Computed values

LiGaSe2 (space group P-4m2)
functional: PBEsol+D3(BJ)
remark: without LO-TO splitting
maximum zone-center phonon frequency (no LO-TO splitting): 410 1/cm

tetragonal PuSi3 (space group No. 123)
functional: PBEsol
formation enthalpy: -0.59 eV/atom

monoclinic AgCu2 (space group No. 12)
functional: r2SCAN
density of electronic states g(E) within roughly 0.2 eV on either side of the Fermi level: 0.282 states/eV per atom
E − E(P63/mmc): -114.1 meV per atom

rhombohedral GaY2Sc2N5 (space group No. 166)
functional: MS0
calculated smallest direct gap: 1.585 eV

tetragonal RhV (space group No. 123), sheared by +2.25% between the [110] and [001] axes
functional: SCAN+rVV10
density of electronic states g(E) within roughly 0.2 eV on either side of the Fermi level: 1.008 states/eV per atom
average electron speed at the Fermi level: 4.559 10⁵ m/s
ΔE vs. the undeformed cell: 2.373 meV per atom
σ_shear: 2.588 GPa

orthorhombic Co3PdB2 (space group No. 42)
functional: PET-OMat-S (machine-learned potential)
lowest zone-centre optic mode frequency (negative when imaginary): -60.71 1/cm

monoclinic RuHfSr2O6 (space group No. 12), at 10 GPa
functional: rSCAN
density of electronic states g(E) within roughly 0.2 eV on either side of the Fermi level: 0.264 states/eV per atom
degree of spin polarisation around EF: -100 %
maximum site-projected spin moment: 1.462 μ_B

orthorhombic CrAs2 (space group No. 58)
functional: PBEsol
remark: not the ground state
magnetization M: 0.67 μB/atom

cubic LiCu3 (space group No. 221)
functional: PBEsol
ρ: 7.081 g/cm^3
mean NN distance: 2.540 angstrom
cell length a: 3.592 angstrom
mean Li-site bond distance (CN = 12): 2.540 angstrom

La4Ga3FeO12 (space group P-1)
functional: r2SCAN
magnetization M: 0.25 μB/atom

VWS4 (space group C2/m)
functional: r2SCAN+D3(BJ)
density of electronic states g(E) within roughly 0.4 eV on either side of the Fermi level: 0.444 states/eV per atom

Cu2ZnSiTe4 (space group Aem2)
functional: r2SCAN
median energy of optical transitions: 3.574 eV
ΔE vs. I-42m order: 3.620 meV per atom